Computed values

## ScInAl2S6 (space group R3, No. 146)
WC results
calculated E_g (direct): 2.096 eV